{"formula": "Bi4Te3S3", "sg": "R-3m", "case": "(0001) surface", "xc": "r²SCAN+rVV10", "IP [eV]": 6.12}
{"formula": "Nb2Se", "sg": "C2/m, monoclinic", "xc": "DFT-r2SCAN", "formation energy per atom [eV atom⁻¹]": -0.62}
{"formula": "Ti2VPd", "sg": "Fm-3m, cubic", "xc": "DFT-r2SCAN", "ρ [g/cm^3]": 6.81, "decomposition energy (negative if stable) [meV per atom]": 89, "E_coh [eV atom⁻¹]": 4.80, "total DOS at the Fermi energy [per eV per atom]": 0.90}
{"formula": "Y5Al2Sn", "sg": "I4/mcm", "xc": "r²SCAN+rVV10", "remark": "the magnetic order is undecided", "net magnetization [Bohr magnetons per atom]": 0.09}
{"formula": "Lu2MgS4", "sg": "Fd-3m", "case": "(311) surface", "xc": "DFT-r2SCAN", "surface formation energy [J/m2]": 0.85}
{"formula": "Nb2IrTe6", "sg": "P-31m, trigonal", "xc": "r²SCAN+rVV10", "volume per atom [Å^3/atom]": 27.7}
{"formula": "LaAg2Bi2", "sg": "P4/nmm, tetragonal", "xc": "DFT-r2SCAN", "volume per atom [Å^3/atom]": 27.7}
{"formula": "GeSiS3", "sg": "P21/c, monoclinic", "xc": "DFT-HSE06", "calculated smallest direct band-gap energy E_g,dir [eV]": 2.89}
{"formula": "Al2Se3 (aluminum selenide)", "sg": "R-3m, rhombohedral", "xc": "r²SCAN+D4", "formation energy per atom [eV atom⁻¹]": -0.92, "experiment": "Al2Se3 (phase not stated): formation enthalpy -135 kcal/mol (298 K)"}
{"formula": "NaFePO4", "sg": "Pnma", "case": "(110) surface", "xc": "r²SCAN+rVV10", "semilocal ionization energy [eV]": 4.69, "semilocal electron affinity χ = E_vac − E_C [eV]": 3.54}
{"formula": "Ba7Eu(O2)8", "sg": "Cm, monoclinic", "xc": "PBE0", "volume per atom [Å^3/atom]": 16.4}
{"formula": "Ta3GaC", "sg": "Cmcm, orthorhombic", "case": "dilute-limit Cu incorporation", "xc": "DFT-PBEsol", "solution energy of Cu on the Ga site [eV]": 0.43, "Ga-site substitutional solution enthalpy of Cu at solute saturation [eV]": 0.45, "volume change per Cu atom substituting for Ga [Å^3]": -1.9}
{"formula": "ErCu4Be", "sg": "P-6m2, hexagonal", "case": "(10-10) surface, slab: large", "xc": "DFT-r2SCAN", "*H2O adsorption energy ΔE from r2SCAN [eV]": -1.02, "*NH3 adsorption energy ΔE from r2SCAN [eV]": -1.07, "r²SCAN relative adsorption energy ΔΔE_ads(H2O − NH3) [eV]": 0.057}
{"formula": "Pt3Bi2Se2", "sg": "C2/m, monoclinic", "xc": "DFT-r2SCAN", "volume per atom [Å^3/atom]": 23.1}
{"formula": "Mo2Pd3", "sg": "I4/mmm", "xc": "DFT-r2SCAN", "volume per atom [Å^3/atom]": 15.0}
{"formula": "ZnNi3B4O10", "sg": "P1, triclinic", "case": "neutral Ni vacancy defect, Ni-rich", "xc": "r²SCAN+U", "formation enthalpy [eV]": 5.04}
{"formula": "Lu2MnS4", "sg": "Fd-3m, cubic", "xc": "DFT-r2SCAN", "maximum local moment m_max [μB]": 4.28, "μ_0M_s [T]": 0.00, "magnetic energy difference ΔE = E_other − E_FM (lowest-energy other order) [meV per magnetic atom]": -6}
{"formula": "CoNiAs2", "sg": "P-3m1, trigonal", "case": "(10-11) surface", "xc": "DFT-r2SCAN", "surface formation energy [J/m2]": 1.02}
{"formula": "Zr2Ni3", "sg": "Fdd2, orthorhombic", "case": "(101) surface", "xc": "RPBE", "E_ads(H) from RPBE [eV]": -0.66, "E_ads(S) from RPBE [eV]": -2.88, "DFT-RPBE ΔΔE_ads(H − S) [eV]": 2.23}
{"formula": "TaVB4", "sg": "P6/mmm, hexagonal", "case": "(20-23) surface", "xc": "r²SCAN+rVV10", "surface formation energy [J/m2]": 2.68}
{"formula": "PbTi(BO3)2", "sg": "R-3, rhombohedral", "xc": "an optimally tuned hybrid (PBE-based)", "SR exact-exchange weight from optimal tuning [%]": 27.7, "position variance ⟨r²⟩ − ⟨r⟩² of the tuning Wannier function [Å²]": 0.98}
{"formula": "MgPtO3", "sg": "R3c", "xc": "DFT-HSE06", "calculated smallest direct band-gap energy E_g,dir [eV]": 2.82}
{"formula": "BaAg2Au3", "sg": "Cmcm", "case": "(311) surface", "xc": "DFT-r2SCAN", "vacuum work function [eV]": 3.70}
{"formula": "Ba2GdInSe5", "sg": "Cmc21, orthorhombic", "xc": "DFT-r2SCAN", "maximum local moment m_max [μB]": 6.98, "μ_0M_s [T]": 0.00, "magnetic energy difference ΔE = E_other − E_FM (lowest-energy other order) [meV per magnetic atom]": -1}
{"formula": "Cs2Ti5O11", "sg": "C2/m", "case": "neutral O vacancy, O-rich", "xc": "DFT-r2SCAN", "formation enthalpy [eV]": 5.65}
{"formula": "Ga2Sn2S5", "sg": "Pna21, orthorhombic", "xc": "DFT-r2SCAN", "net magnetization [Bohr magnetons per atom]": 0.00}
{"formula": "BeSiSb2", "sg": "I-42d", "case": "(103) surface", "xc": "r²SCAN+rVV10", "remark": "may be polar", "surface formation energy [J/m2]": 1.05}
{"formula": "YPdSn", "sg": "Pnma, orthorhombic", "case": "(101) surface", "xc": "DFT-r2SCAN", "molecular H2S adsorption energy (DFT, r2SCAN) [eV]": -0.87}
{"formula": "BaCu2SnSe4 (CBTSe)", "sg": "Ama2, orthorhombic", "xc": "the study of doping limits (r²SCAN, against HSE06's band edges)", "n-type pinning energy below the CBM [eV]": 0.45, "p-type doping limit above the VBM [eV]": 0.19}
{"formula": "Ba7SrTa32O88", "sg": "P312, trigonal", "xc": "DFT-HSE06", "calculated band gap including spin-orbit coupling [eV]": 4.80}
{"formula": "gurimite (barium orthovanadate)", "xc": "the study of doping limits (r²SCAN, against HSE06's band edges)", "n-type pinning energy below the CBM [eV]": -0.10}
{"formula": "Mg17Zn9RuO27", "sg": "R3m, rhombohedral", "case": "(11-23) surface", "xc": "DFT-r2SCAN", "remark": "perhaps lowered by a distortion", "surface formation energy [J/m2]": 1.98}